Within HSE06 ΔSCF on r2SCAN geometries, Na on Sn's site next to a vacancy of O in α-SnO in P4/nmm (charge +1, atom: Sn with 3 O at 2.13 to 2.14 Å, 2.4 Å from the defect) (remark: such values missed their lab check, which had only other elements) is found to have a binding-energy shift of the Sn 3d photoemission peak from its position in the defect-free material of 0.21 eV.
Within HSE06 ΔSCF on r2SCAN geometries, S on O's site next to Sn on Hf's site in monoclinic HfO2 in P21/c (charge +2, on the O site with 3 Hf at 2.04 to 2.14 Å, atom: Sn with 6 O at 2.03 to 2.22 Å, part of the defect) (remark: such values missed their lab check, which had only other elements) is found to have a Sn 3d BE shift referenced to the tin-on-hafnium defect with charge 0 of 0.68 eV.